Calculated properties

r2SCAN run on alpha-WB (I41/amd), (101) surface, ending in W over B finished: work function = 4.57 eV
r2SCAN run on HoCu4Cd (F-43m), (100) surface, ending in half a plane of Ho over 2 Cu finished: work function = 3.14 eV
r2SCAN run on Y₃Mg₃PtZn₂(112̄0) surface (P6̄2m, #189), a half layer of Mg termination above 2 Mg finished: work function = 3.42 eV
r2SCAN run on Ti₃Ni₄(112̄0) surface (R3̄, #148), Ti termination above Ni finished: work function = 3.84 eV
r2SCAN run on MgHfZrPd(100) surface (P4mm, #99), ZrPd termination above MgHf finished: work function = 3.71 eV
r2SCAN run on YB4 (P4/mbm), (221) surface, ending in 2 B over Y finished: work function = 4.20 eV [experiment: YB4 (phase not stated): work function 3.45 eV (1890 K, effective work function, approximate, thermionic emission)]
r2SCAN run on SmRhSi₃(001) surface (I4mm, #107), Sm termination above Si finished: work function = 2.77 eV
r2SCAN run on Ti₅NbBi₂(110) surface (P4̄m2, #115), 2 Bi termination above 2 Ti finished: work function = 4.31 eV
r2SCAN run on Sc₂CrB₆(110) surface (Pbam, #55), Sc termination above B, a half layer of B, B and Sc finished: work function = 4.22 eV
r2SCAN run on Hf₈C₄N(101̄1) surface (R3̄m, #166), a half layer of C termination above 4 Hf finished: work function = 4.89 eV
r2SCAN run on SrMgPd (Pnma), (101) surface, ending in SrPd over Sr finished: work function = 2.62 eV
r2SCAN run on Ti₆O(0001) surface (P3̄1m, #162), 3 Ti termination above 3 Ti finished: work function = 4.55 eV
r2SCAN run on TiV₇O₁₂(001) surface (P1, #1), 2 O termination above 2 V finished: work function = 3.57 eV
r2SCAN run on SrPdAgGe₂(101) surface (I4̄m2, #119), Ag termination above Ge finished: work function = 4.63 eV
r2SCAN run on ThCr2Si2-type SrCo₂Si₂(101) surface, Si termination above Co finished: work function = 4.32 eV
r2SCAN run on Sc₂RhCuGa₄(100) surface (Amm2, #38), a half layer of ScCu termination above Ga finished: work function = 3.89 eV